First-principles data

monoclinic gallium sesquioxide, defect pair of Zr replacing Ga and Al replacing Ga, charge state +1, at the Ga site coordinated by 6 O at 1.94–2.07 Å; r2SCAN meta-GGA (remark: such values missed their lab check); initial-state ΔBE(O 1s) vs. defect-free crystal (single atom at r = 1.2 Å from defect center) 0.58 eV; initial-state ΔBE(O 1s) vs. defect-free crystal (single atom at r = 1.4 Å from defect center) 0.35 eV; initial-state ΔBE(O 1s) vs. defect-free crystal (single atom at r = 2.4 Å from defect center) 0.24 eV; initial-state ΔBE(O 1s) vs. defect-free crystal (single atom at r = 2.5 Å from defect center) 0.23 eV; initial-state O 1s core-level binding-energy shift relative to the perfect crystal (single atom 2.6 Å from the defect center, lower value of the 2 inequivalent sites at that distance) 0.38 eV; O 1s BE(defective) − BE(pristine), initial state only, single atom, higher-valued of 2 kinds of site at 2.6 Å from the defect centre 0.61 eV
alpha-aluminum(III) oxide, defect pair of a vacant Al site and La replacing Al, charge state -3; r2SCAN meta-GGA (remark: such values missed their lab check); initial-state ΔBE(O 1s) vs. defect-free crystal (single atom at r = 2.9 Å from defect center) -2.50 eV; initial-state ΔBE(O 1s) vs. defect-free crystal (single atom at r = 3.1 Å from defect center) -1.72 eV; initial-state ΔBE(O 1s) vs. defect-free crystal (single atom at r = 3.5 Å from defect center) -2.39 eV; initial-state ΔBE(O 1s) vs. defect-free crystal (single atom at r = 4.0 Å from defect center) -1.34 eV; initial-state ΔBE(O 1s) vs. defect-free crystal (single atom at r = 4.2 Å from defect center) -2.13 eV; initial-state ΔBE(O 1s) vs. defect-free crystal (single atom at r = 4.4 Å from defect center) -2.13 eV
monoclinic zirconium(IV) oxide in P21/c, no. 14, defect pair of Sr replacing Zr and Ga replacing Zr, charge state -3; r2SCAN meta-GGA (remark: such values missed their lab check); initial-state O 1s core-level binding-energy shift relative to the perfect crystal (single atom 3.3 Å from the defect center, lower value of the 2 inequivalent sites at that distance) -1.03 eV; O 1s BE(defective) − BE(pristine), initial state only, single atom, higher-valued of 2 kinds of site at 3.3 Å from the defect centre -0.95 eV; initial-state ΔBE(O 1s) vs. defect-free crystal (single atom at r = 3.4 Å from defect center) -1.29 eV; initial-state ΔBE(O 1s) vs. defect-free crystal (single atom at r = 3.5 Å from defect center) -0.52 eV; initial-state ΔBE(O 1s) vs. defect-free crystal (single atom at r = 3.9 Å from defect center) -0.34 eV; initial-state ΔBE(O 1s) vs. defect-free crystal (single atom at r = 4.0 Å from defect center) -0.82 eV
hexagonal lanthanum sesquioxide in P-3m1, no. 164, defect pair of H at an interstitial site and Zr replacing La, charge state -2; r2SCAN meta-GGA (remark: such values missed their lab check); initial-state ΔBE(O 1s) vs. defect-free crystal (single atom at r = 0.4 Å from defect center) -0.12 eV; initial-state ΔBE(O 1s) vs. defect-free crystal (single atom at r = 2.5 Å from defect center) -0.10 eV; initial-state O 1s core-level shift (CLS) in binding energy vs. pristine bulk, mean over 2 atoms 2.9 Å from the defect centre -0.17 eV; initial-state ΔBE(O 1s) vs. defect-free crystal (single atom at r = 3.4 Å from defect center) -0.37 eV; initial-state O 1s core-level binding-energy shift relative to the perfect crystal (single atom 3.5 Å from the defect center, lower value of the 2 inequivalent sites at that distance) -0.37 eV; initial-state ΔE_B(O 1s) w.r.t. perfect crystal (avg. of 2 atoms at r = 3.5 Å from defect center, higher-valued of 2 site types at this r) 0.14 eV